First-principles data

| Crystal | Symmetry | Case | Theory | Remark | Result |
|---|---|---|---|---|---|
| F2MnSr2Te2 | P-4m2 | Cr atom occupying a Mn lattice site, 1 out of 4 | DFT-HSE06 | doubtful: it includes the strain energy of another functional's geometry | energy of substitution 1.26 eV |
| Ba2O6RuTi | Cmmm | - | DFT-r2SCAN | - | cell length a 7.993 Å; b-axis lattice constant 7.994 Å; c-axis length 4.002 Å |
| Ir5V | Cmmm | - | vdW-DF2 | doubtful: it includes the strain energy of another functional's geometry | E_f -0.18 eV per atom |
| AgAs2 (001) surface | P21/c | 15.4 Å thin film | DFT-HSE06 | - | calculated minimum direct band gap 0.779 eV |
| As4Ga3In3P2 | P1 | S atom occupying an As lattice site (site 3 of 4), 1 out of 8 | DFT-r2SCAN | - | cell length a 4.129 Å; b-axis lattice constant 7.156 Å; c-axis length 10.88 Å; average bond length at the dopant site (4 nearest neighbors) 2.608 Å; relative variation of the volume per atom 0.587 % |
| Hf3N8TiZr3 | R-3m | neutral Ti antisite on the Hf site, cell size N_atoms = 30 | r2SCAN+SOC | - | mean density of states in a window of roughly ±0.4 eV centred on E_F 0.251 states/eV per atom |
| CGeSi3 (11-20) surface | R-3m | 3.6 Å thin film | DFT-r2SCAN | - | calculated energy band gap 0.00 eV |
| Fr2I4Sn | - | thin (100)-oriented layer, ≈9-Å-thick layer with the outermost I substituted by Br, indices in the ordered crystal's lattice basis | DFT-HSE06 | - | E_vac − E_VBM 5.00 eV |
| Cr2MnV (110) surface | F-43m | 4.0 Å thin film | SevenNet-l3i5 (machine-learned potential) | - | specific surface energy 3.20 J m-2 |
| CuC2NH2Br | - | Te substituting for Br in a sheet, 25% Te | DFT-r2SCAN | doubtful | E_vac − E_F 4.36 eV |
| HfK2Li2Se4 | C2/m | - | DFT-r2SCAN | - | calculated minimum direct band gap 1.409 eV |
| CaIn2 (11-20) surface | P63/mmc | 9.7 Å thin film | DFT-r2SCAN | - | mean density of states in a window of roughly ±0.2 eV centred on E_F 0.628 states/eV per atom |